Computed values

We ran PET-MAD-S 1.6 (machine-learned potential) on ordered In$_{1.25}$Ga$_{0.25}$Al$_{0.5}$NSb (Pm, No. 6) and found that its formation energy is 0.01 eV/atom.

We ran GGA-PBEsol on Au$_2$Cu (Cmcm, No. 63) and found that its formation energy is -0.03 eV/atom.